Computed values

## AsOF [Pnma]
SevenNet-0+D3(BJ) (machine-learned potential) results
energy difference ΔE with respect to the P21 phase: 29.12 meV atom⁻¹

## MnIrO4 [P2/m]
LDA results
remark: doubtful: it includes the strain energy of another functional's geometry
energy difference ΔE with respect to the P21 phase: 0.90 meV atom⁻¹